PBE0-D3(BJ)//ωB97X-D3(BJ) run on homogeneous gas-phase protolytic reaction between Zn(C2H5)(NH2) and NH3 producing Zn(NH2)2 and C2H6 finished: reaction enthalpy at 298 K = -38.4 kJ/mol
PW6B95-D3(BJ)//ωB97X-D3(BJ) run on the gas-phase ligand exchange MoBr4 + SiH2I2 → MoBr3I + SiH2BrI (remark: not checked against measurements) finished: reaction enthalpy at 298 K = -11.1 kJ/mol
CCSD(T)//ωB97X-D3(BJ) run on homogeneous gas-phase protolytic reaction between BBrF2 and HF producing BF3 and HBr finished: reaction enthalpy at 298 K = -78.5 kJ/mol
CCSD(T)//ωB97X-D3(BJ) run on homogeneous gas-phase protolytic reaction between SiH3N(CH3)2 and (CH3)2NNH2 producing SiH3NHN(CH3)2 and HN(CH3)2 finished: reaction enthalpy at 298 K = -1.2 kJ/mol
r²SCAN-D4//ωB97X-D3(BJ) run on gas-phase protolysis MoHCp(CO)3 + HCl → MoCpCl(CO)3 + H2 (remark: the same calculation in ωB97M-V missed its lab check on transition metals' reaction enthalpies) finished: reaction enthalpy at 298 K = -24.5 kJ/mol
r²SCAN-D4//ωB97X-D3(BJ) run on gas-phase Rh(Me-amd)(CO)2 + CH3 -> Rh(CH3NC(CH2)NCH3)(CO)2 + CH4, Me-amd: N,N'-dimethylacetamidinate (remark: the same calculation in ωB97M-V missed its lab check on transition metals' reaction enthalpies) finished: reaction enthalpy at 298 K = -42.2 kJ/mol
PBE0-D3(BJ)//ωB97X-D3(BJ) run on gas-phase abstraction Mo((CH3)3CN)2(N(CH3)2)2 + CH3 → Mo(CH3C(CH2)(CH3)N)((CH3)3CN)(N(CH3)2)2 + CH4 (remark: the same calculation in ωB97M-V missed its lab check on transition metals' reaction enthalpies; a species has a lower, rearranged form) finished: reaction enthalpy at 298 K = -11.7 kJ/mol
r²SCAN-D4//ωB97X-D3(BJ) run on gas-phase ligand exchange between ScBr3 and BCl3 to form ScBr2Cl and BBrCl2 (remark: not checked against measurements) finished: reaction enthalpy at 298 K = 12.3 kJ/mol
PW6B95-D3(BJ)//ωB97X-D3(BJ) run on gas-phase abstraction Nb((CH3)3CN)(N(CH3)2)3 + OH → Nb((CH3)3CN)(CH3NCH2)(N(CH3)2)2 + H2O (remark: the same calculation in ωB97M-V missed its lab check on transition metals' reaction enthalpies) finished: reaction enthalpy at 298 K = -123.1 kJ/mol
PW6B95-D3(BJ)//ωB97X-D3(BJ) run on homogeneous gas-phase protolytic reaction between TaHBr4 and H2 producing TaH2Br3 and HBr (remark: the same calculation in ωB97M-V missed its lab check on transition metals' reaction enthalpies) finished: reaction enthalpy at 298 K = 136.2 kJ/mol
PW6B95-D3(BJ)//ωB97X-D3(BJ) run on the gas-phase protolysis Si(CH3)3(N(CH3)2) + HBr → SiBr(CH3)3 + HN(CH3)2 finished: reaction enthalpy at 298 K = -55.3 kJ/mol
r²SCAN-D4//ωB97X-D3(BJ) run on gas-phase oxidative addition of HF to W(CO)5 to form WHF(CO)5 (remark: the same calculation in ωB97M-V missed its lab check on transition metals' reaction enthalpies; the path may end in a higher isomer of the product) finished: reaction enthalpy at 298 K = -58.0 kJ/mol
ωB97M-V//ωB97X-D3(BJ) run on the gas-phase protolysis SiHCl3 + (CH3)3CNH2 → SiHCl2NHC(CH3)3 + HCl finished: reaction enthalpy at 298 K = 14.7 kJ/mol, Gibbs energy of reaction at 100 °C and 1 bar = 23.4 kJ/mol, Gibbs energy of reaction at 200 °C and 1 bar = 26.3 kJ/mol, Gibbs energy of reaction at 300 °C and 1 bar = 29.2 kJ/mol, Gibbs energy of reaction at 400 °C and 1 bar = 32.0 kJ/mol
ωB97M-V//ωB97X-D3(BJ) run on homogeneous gas-phase protolytic reaction between SiI2(CH3)2 and HI producing SiI3CH3 and CH4 finished: reaction enthalpy at 298 K = -64.4 kJ/mol, Gibbs energy of reaction at 100 °C and 1 bar = -59.4 kJ/mol, Gibbs energy of reaction at 200 °C and 1 bar = -57.3 kJ/mol, Gibbs energy of reaction at 300 °C and 1 bar = -55.1 kJ/mol, Gibbs energy of reaction at 400 °C and 1 bar = -52.5 kJ/mol
ωB97M-V//ωB97X-D3(BJ) run on the gas-phase abstraction Ga(C2H5)3 + CF3 → Ga(C2H4)(C2H5)2 + CHF3 finished: reaction enthalpy at 298 K = -73.0 kJ/mol, Gibbs energy of reaction at 100 °C and 1 bar = -70.8 kJ/mol, Gibbs energy of reaction at 200 °C and 1 bar = -70.8 kJ/mol, Gibbs energy of reaction at 300 °C and 1 bar = -71.0 kJ/mol, Gibbs energy of reaction at 400 °C and 1 bar = -71.4 kJ/mol
r²SCAN-D4//ωB97X-D3(BJ) run on homogeneous gas-phase protolytic reaction between MoO2F2 and H2O2 producing MoO2(OOH)F and HF (remark: the same calculation in ωB97M-V missed its lab check on transition metals' reaction enthalpies) finished: reaction enthalpy at 298 K = 6.3 kJ/mol
ωB97M-V//ωB97X-D3(BJ) run on gas-phase abstraction MoCp2Cl2 + SiCl3 → MoCp2Cl + SiCl4 (remark: this method missed its lab check on transition metals' reaction enthalpies) finished: reaction enthalpy at 298 K = -183.3 kJ/mol, Gibbs energy of reaction at 100 °C and 1 bar = -174.8 kJ/mol, Gibbs energy of reaction at 200 °C and 1 bar = -172.5 kJ/mol, Gibbs energy of reaction at 300 °C and 1 bar = -170.2 kJ/mol, Gibbs energy of reaction at 400 °C and 1 bar = -167.8 kJ/mol
CCSD(T)//ωB97X-D3(BJ) run on homogeneous gas-phase protolytic reaction between ScBr3 and CH3CH2OH producing Sc(CH3CH2O)Br2 and HBr (remark: the same calculation in ωB97M-V missed its lab check on transition metals' reaction enthalpies) finished: reaction enthalpy at 298 K = 5.3 kJ/mol
r²SCAN-D4//ωB97X-D3(BJ) run on gas-phase ligand exchange between RhH2F4 and AlH3 to form RhH3F3 and AlH2F (remark: not checked against measurements; a species has a lower, rearranged form; a species is a high-lying quartet, not what would really form) finished: reaction enthalpy at 298 K = -305.7 kJ/mol
PBE0-D3(BJ)//ωB97X-D3(BJ) run on gas-phase ligand exchange between SiCl(CH2CH3)2(CH3) and Zn(C2H5)2 to form SiCl(CH2CH3)3 and Zn(C2H5)(CH3) (remark: not checked against measurements) finished: reaction enthalpy at 298 K = -10.5 kJ/mol
r²SCAN-D4//ωB97X-D3(BJ) run on gas-phase oxidative addition Mo(CH2CHCH2)Cp(CO) + HI → MoH(CH2CHCH2)CpI(CO) (remark: the same calculation in ωB97M-V missed its lab check on transition metals' reaction enthalpies; the path may end in a higher isomer of the product) finished: reaction enthalpy at 298 K = -152.5 kJ/mol
r²SCAN-D4//ωB97X-D3(BJ) run on homogeneous gas-phase protolytic reaction between MoCl3I2 and HI producing MoCl2I3 and HCl (remark: the same calculation in ωB97M-V missed its lab check on transition metals' reaction enthalpies) finished: reaction enthalpy at 298 K = 1.7 kJ/mol
ωB97M-V//ωB97X-D3(BJ) run on gas-phase oxidative addition Ru(acac)2(CO) + N2H4 → Ru(acac)2(NH2)2(CO), acac: acetylacetonate (remark: this method missed its lab check on transition metals' reaction enthalpies; a species has a lower, rearranged form) finished: reaction enthalpy at 298 K = 2.1 kJ/mol, Gibbs energy of reaction at 100 °C and 1 bar = 62.2 kJ/mol, Gibbs energy of reaction at 200 °C and 1 bar = 78.0 kJ/mol, Gibbs energy of reaction at 300 °C and 1 bar = 93.5 kJ/mol, Gibbs energy of reaction at 400 °C and 1 bar = 108.6 kJ/mol
PBE0-D3(BJ)//ωB97X-D3(BJ) run on gas-phase oxidative addition WCp2 + SiH2Cl2 → W(SiH2Cl)Cp2Cl (remark: the same calculation in ωB97M-V missed its lab check on transition metals' reaction enthalpies; strong spin-orbit coupling is left out) finished: reaction enthalpy at 298 K = -187.5 kJ/mol
CCSD(T)//ωB97X-D3(BJ) run on gas-phase oxidative addition of CH3OH to MoI4 to form MoH(CH3O)I4 (remark: the same calculation in ωB97M-V missed its lab check on transition metals' reaction enthalpies) finished: reaction enthalpy at 298 K = 60.1 kJ/mol
r²SCAN-D4//ωB97X-D3(BJ) run on gas-phase reaction AlH(CH3)2 + (CH3)2NNH2 → AlH(CH3N(CH3)NH)(CH3) + CH4 finished: reaction enthalpy at 298 K = -117.4 kJ/mol
ωB97M-V//ωB97X-D3(BJ) run on gas-phase protolysis MoHCp(CO)3 + HCOOH → Mo(HCOO)Cp(CO)3 + H2 (remark: this method missed its lab check on transition metals' reaction enthalpies) finished: reaction enthalpy at 298 K = 12.8 kJ/mol, Gibbs energy of reaction at 100 °C and 1 bar = 31.8 kJ/mol, Gibbs energy of reaction at 200 °C and 1 bar = 36.8 kJ/mol, Gibbs energy of reaction at 300 °C and 1 bar = 41.4 kJ/mol, Gibbs energy of reaction at 400 °C and 1 bar = 45.8 kJ/mol
CCSD(T)//ωB97X-D3(BJ) run on gas-phase ligand exchange between MoO2(CH3)Cl and Al(CH3)3 to form MoO2(CH3)2 and Al(CH3)2Cl (remark: not checked against measurements) finished: reaction enthalpy at 298 K = -29.6 kJ/mol
PBE0-D3(BJ)//ωB97X-D3(BJ) run on gas-phase reaction CoCp(CO)2 + SiF(OSiH3)3 → CoF(CO)2 + Si(OSiH3)3(cyclo[CHCHCHCHCH]), second reactant: a molecular model of a fluoride; surface modeled: silica (remark: not checked against measurements) finished: reaction enthalpy at 298 K = 211.1 kJ/mol
PW6B95-D3(BJ)//ωB97X-D3(BJ) run on gas-phase ligand exchange via proton transfer AlH(CH3)2 + CH3C(O)OH → Al(CH3C(O)O)(CH3)2 + H2 finished: reaction enthalpy at 298 K = -210.2 kJ/mol
r²SCAN-D4//PBE0-D3(BJ) run on the gas-phase reaction CH2CCHNCH2 → CH2CCH + CH2N (remark: not checked against measurements) finished: reaction enthalpy at 298 K = 247.1 kJ/mol
PW6B95-D3(BJ)//ωB97X-D3(BJ) run on the gas-phase ligand exchange RhF6 + GeH4 → RhHF5 + GeH3F (remark: not checked against measurements; a species has a lower, rearranged form) finished: reaction enthalpy at 298 K = -114.8 kJ/mol